Simulation summary

Zr4Ru3Ir (Pmmm) by r²SCAN (remark: metallic, and in good metals electrons carry most of the heat) => bulk over shear modulus 2.71, longitudinal sound speed 5.33 km/s, transverse sound speed 2.65 km/s, mean sound speed 2.97 km/s, Debye temperature 342 K, minimum lattice thermal conductivity 0.88 W/(m K)